DFT results

At the DFT-r2SCAN level, trigonal Eu₂SF₂ in P3̄m1, no. 164 shows a theoretical Eg (direct) of 0.51 eV.
At the r2SCAN+rVV10 level, tetragonal TlCuS in P4/nmm, no. 129 shows an atomic volume of 20.5 Å3/atom.